bilayer of MoSSe (S-Mo-Se from the bottom) in AbA CaC stacking, stacking order: bottom → top, anions: uppercase by DFT-LDA (remark: not checked against measurements) => total energy relative to the AbA BcB configuration 10.91 meV per unit cell, vertical distance between the nearest atomic planes of adjacent layers 3.000 Å, electrostatic potential jump from the vacuum below to the vacuum above 1389.5 mV, rigid-layer shear mode frequency 20.4 cm⁻¹, interlayer breathing mode of rigid layers 32.9 cm⁻¹
stack of two identically oriented WSe₂ monolayers with an interlayer registry halfway between AbA BcB and AbA CaC, biaxial strain ε = -2%, site order: bottom to top, uppercase = anion by HSE06-D3(BJ) on r2SCAN+rVV10 geometries (remark: not checked against measurements; sensitive to the layer spacing, which this method didn't relax) => total energy relative to the AbA BcB configuration 28.65 meV per unit cell
bilayer of H-MoSTe (S-Mo-Te from the bottom) on MoSe2 midway between AbA BcB and AbA CaC stacking, stacking listed bottom to top, anions in uppercase, layers strained to a common in-plane lattice constant by DFT-LDA (remark: not checked against measurements) => total energy relative to the AbA BcB configuration 28.82 meV per unit cell, vertical distance between the nearest atomic planes of adjacent layers 3.037 Å, electrostatic potential jump from the vacuum below to the vacuum above 1323.9 mV
a parallel bilayer of MoSe2 with its upper layer shifted 5/12 of the cell's long diagonal from AbA AbA stacking, at +4% biaxial strain, sites lettered from the bottom, anions in capitals, AbA BcB is at 1/3 by r2SCAN+rVV10 (remark: not checked against measurements) => total energy relative to the AbA BcB configuration 10.38 meV per unit cell, vertical distance between the nearest atomic planes of adjacent layers 3.249 Å, electrostatic potential jump from the vacuum below to the vacuum above -39.0 mV
stack of two identically oriented WS₂ monolayers with an interlayer registry halfway between AbA BcB and AbA CaC, biaxial strain ε = -1%, site order: bottom to top, uppercase = anion by optB86b-vdW (remark: not checked against measurements; sensitive to the choice of valence shells) => total energy relative to the AbA BcB configuration 13.95 meV per unit cell, vertical distance between the nearest atomic planes of adjacent layers 3.194 Å
a bilayer of WSSe (S-W-Se from the bottom) on WSSe (Se-W-S from the bottom) in AbA AbA stacking, sites lettered from the bottom, anions in capitals by HSE06-D3(BJ) on r2SCAN+rVV10 geometries (remark: not checked against measurements; sensitive to the layer spacing, which this method didn't relax) => total energy relative to the AbA BcB configuration 132.69 meV per unit cell
bilayer of WSSe (Se-W-S from the bottom) on MoSSe (S-Mo-Se from the bottom) midway between AbA BcB and AbA CaC stacking, stacking listed bottom to top, anions in uppercase, layers strained to a common in-plane lattice constant by RPA@PBEsol on r2SCAN+rVV10 geometries (remark: not checked against measurements; sensitive to the layer spacing, which this method didn't relax) => total energy relative to the AbA BcB configuration 12.90 meV per unit cell